First-principles data

Ba2Nb2O7/GaN gate stack by dielectric-dependent PBE0 (remark: a learned potential made the glass) → calculated gate dielectric bandgap 5.993 eV
Hf0.8Ga0.2O1.9/GaN gate stack by dielectric-dependent PBE0 (remark: a learned potential made the glass) → calculated gate dielectric bandgap 5.719 eV
Be0.6Si0.4O1.4/GaN gate stack by dielectric-dependent PBE0 (remark: a learned potential made the glass) → calculated gate dielectric bandgap 8.683 eV
Si0.6Mg0.4O1.6/4H-SiC gate stack by dielectric-dependent PBE0 (remark: a learned potential made the glass) → calculated gate dielectric bandgap 8.004 eV
Y0.7Sm0.3O1.5/GaAs gate stack by dielectric-dependent PBE0 (remark: a learned potential made the glass; this method failed its lab check; 4f levels left out) → calculated gate dielectric bandgap 5.576 eV
Al0.7Ti0.3O1.65/GaN gate stack by dielectric-dependent PBE0 (remark: a learned potential made the glass) → calculated gate dielectric bandgap 6.060 eV
Al0.6Ca0.4O1.3/GaN gate stack by dielectric-dependent PBE0 (remark: a learned potential made the glass) → calculated gate dielectric bandgap 6.516 eV
Lu0.6Sc0.4O1.5/4H-SiC gate stack by dielectric-dependent PBE0 (remark: a learned potential made the glass) → calculated gate dielectric bandgap 5.763 eV
amorphous Si0.9Y0.1O1.95 on GaN by dielectric-dependent PBE0 (remark: a learned potential made the glass) → calculated gate dielectric bandgap 8.857 eV
amorphous Al0.7Ga0.3O1.5 on Ge by dielectric-dependent PBE0 (remark: a learned potential made the glass; this method failed its lab check) → calculated gate dielectric bandgap 6.209 eV
B0.7Sr0.3O1.35/GaN gate stack by dielectric-dependent PBE0 (remark: a learned potential made the glass) → calculated gate dielectric bandgap 7.929 eV
Ta0.6Al0.4O2.1/InGaAs2 gate stack by dielectric-dependent PBE0 (remark: a learned potential made the glass; this method failed its lab check) → calculated gate dielectric bandgap 6.367 eV
Al0.7Si0.3O0.37N0.86/GaN gate stack by dielectric-dependent PBE0 (remark: a learned potential made the glass) → calculated gate dielectric bandgap 4.805 eV
Mg0.7Si0.3O0.95N0.24/InAlAs2 gate stack by dielectric-dependent PBE0 (remark: a learned potential made the glass; this method failed its lab check) → calculated gate dielectric bandgap 5.379 eV
Ga0.8Al0.2O1.5/4H-SiC gate stack by dielectric-dependent PBE0 (remark: a learned potential made the glass) → calculated gate dielectric bandgap 5.012 eV
La0.8Ta0.2O1.7/GaN gate stack by dielectric-dependent PBE0 (remark: a learned potential made the glass) → calculated gate dielectric bandgap 5.484 eV
La0.8Y0.2O1.29N0.14/GaN gate stack by dielectric-dependent PBE0 (remark: a learned potential made the glass) → calculated gate dielectric bandgap 3.833 eV
Sr0.9Lu0.1O1.05/4H-SiC gate stack by dielectric-dependent PBE0 (remark: a learned potential made the glass) → calculated gate dielectric bandgap 4.352 eV
Y0.9Si0.1O1.33N0.15/GaN gate stack by dielectric-dependent PBE0 (remark: a learned potential made the glass) → calculated gate dielectric bandgap 4.714 eV
Si0.6La0.4O1.8/Ge gate stack by dielectric-dependent PBE0 (remark: a learned potential made the glass; this method failed its lab check) → calculated gate dielectric bandgap 7.354 eV
Si0.6Ho0.4O1.8/1L MoTe2 gate stack by dielectric-dependent PBE0 (remark: a learned potential made the glass; this method failed its lab check; 4f levels left out) → calculated gate dielectric bandgap 7.714 eV
Si0.8La0.2O1.38N0.35/GaN gate stack by dielectric-dependent PBE0 (remark: a learned potential made the glass) → calculated gate dielectric bandgap 6.542 eV
Hf0.7Mg0.3O1.7/1L WSe2 gate stack by dielectric-dependent PBE0 (remark: a learned potential made the glass; this method failed its lab check) → calculated gate dielectric bandgap 6.087 eV
amorphous B2Hf2O7 on InP by dielectric-dependent PBE0 (remark: a learned potential made the glass; this method failed its lab check) → calculated gate dielectric bandgap 7.323 eV
Si0.9Be0.1O1.9/Si gate stack by dielectric-dependent PBE0 (remark: a learned potential made the glass; this method failed its lab check) → calculated gate dielectric bandgap 9.516 eV
Al0.9Ga0.1O1.5/InGaP2 gate stack by dielectric-dependent PBE0 (remark: a learned potential made the glass; this method failed its lab check) → calculated gate dielectric bandgap 6.798 eV
Nb0.8Si0.2O1.75N0.44/4H-SiC gate stack by dielectric-dependent PBE0 (remark: a learned potential made the glass) → calculated gate dielectric bandgap 4.023 eV
Hf0.7Ga0.3O1.59N0.18/GaN gate stack by dielectric-dependent PBE0 (remark: a learned potential made the glass) → calculated gate dielectric bandgap 5.151 eV
B0.7Sc0.3O1.5/AlGaAs2 gate stack by dielectric-dependent PBE0 (remark: a learned potential made the glass; this method failed its lab check) → calculated gate dielectric bandgap 8.234 eV
Ba0.5Si0.5O1.29N0.14/GaN gate stack by dielectric-dependent PBE0 (remark: a learned potential made the glass) → calculated gate dielectric bandgap 5.947 eV
Sn0.8Si0.2O2/GaN gate stack by dielectric-dependent PBE0 (remark: a learned potential made the glass) → calculated gate dielectric bandgap 4.065 eV
amorphous Si0.6Ta0.4O1.89N0.21 on 4H-SiC by dielectric-dependent PBE0 (remark: a learned potential made the glass) → calculated gate dielectric bandgap 6.298 eV